{"compound": "OsNiF6", "space_group": "R-3", "method": "AM05", "net magnetization [μB/atom]": 0.50}
{"compound": "Ni4ReY", "space_group": "F-43m", "method": "LDA", "net magnetization [μB/atom]": 0.46}
{"compound": "BaC2NiO6", "space_group": "R-3m", "method": "PBEsol+SOC", "remark": "not the ground state", "net magnetization [μB/atom]": 0.20}
{"compound": "Ag2Sb2MnSe6", "space_group": "C2/m", "system": "on the lattice of Ag2Sb2MnS6", "method": "LDA+SOC", "net magnetization [μB/atom]": 0.33}
{"compound": "Ta2Te8VW", "space_group": "P3m1", "system": "-1.6% biaxial strain in the (0001) plane", "method": "HSE06", "remark": "doubtful: the k-mesh, or the interpolation on it, may be too coarse", "net magnetization [μB/atom]": 0.17}
{"compound": "CrGeMnV", "space_group": "F-43m", "system": "-1.2% uniaxial strain along [110]", "method": "WC", "remark": "doubtful: differences from other cells or methods may come from unequal k-meshes, smearings or other settings", "net magnetization [μB/atom]": 0.45}
{"compound": "Cl5K3Mn", "space_group": "I4/mcm", "system": "spins alternating (101) planes", "method": "MGGAC", "net magnetization [μB/atom]": 0.00}
{"compound": "Gd3SbO3", "space_group": "C2/m", "system": "at 20 GPa", "method": "r2SCAN", "remark": "not the ground state", "net magnetization [μB/atom]": 3.00}
{"compound": "Ce2Pb3Pt4Zn", "space_group": "P-4m2", "method": "r2SCAN", "net magnetization [μB/atom]": 0.20}
{"compound": "ReS4Ti", "space_group": "P-3m1", "method": "r²SCAN+rVV10", "net magnetization [μB/atom]": 0.08}
{"compound": "MnGeO2", "space_group": "Cmc21", "method": "HSE06", "net magnetization [μB/atom]": 0.00}
{"compound": "Hf2VSe4Te2", "space_group": "C2/m", "system": "at 6 GPa", "method": "HSE06+D3(BJ)", "net magnetization [μB/atom]": 0.20}